DFT results

At the harmonic transition-state theory on optB88-vdW//rev-vdW-DF2 level, the reaction Mo(C6H6)2* → Mo(cyclo[CCHCHCHCHCH])(C6H6)* + H* on Mo(110) precovered with 11.4 O per nm² (in-plane cell area 1.75 nm²) (remark: the same calculation in rev-vdW-DF2 missed its lab check on clean surfaces' barriers; the layer has a lower arrangement that the search missed; the barrier may be too high, as the path starts above the reactants' lowest state; the layer rearranges into a higher form than its reference, and a lower one may exist) shows a log10 of the reactive sticking coefficient at 300 °C, neglecting site blocking by the layer of 0.0.
According to harmonic transition-state theory on rev-vdW-DF2, the reaction Ru(cymene)(chd)* → Ru(cyclo[C(C(CH3)2)CHCHC(CH3)CHCH])(chd)* + H* on Ru(0001) precovered with 10.1 H per nm² (1.59 nm² cell, chd: 1,3-cyclohexadiene, cymene: p-cymene) (remark: this method missed its lab check on clean surfaces' barriers; the search may have missed a lower arrangement of the layer; any barrier to entering the layer is left out; may be too fast, as any rise to the separated fragments isn't counted) has a log10 of the reactive sticking coefficient at 300 °C, neglecting site blocking by the layer of 0.0.
According to harmonic transition-state theory on optB88-vdW//rev-vdW-DF2, the reaction Rh(acac)(CO)2* → Rh(CO)2* + acac* on Rh(111) precovered with 23.5 B per nm² (1.57 nm² cell, acac: acetylacetonate) (remark: the same calculation in rev-vdW-DF2 missed its lab check on clean surfaces' barriers; the layer has a lower arrangement that the search missed; the saddle has no imaginary mode on a rigid slab; the surface itself rearranges; the search may have missed a lower arrangement of the layer; may be too fast, as any rise to the separated fragments isn't counted) has a log10 of the reactive sticking coefficient at 300 °C of 0.0.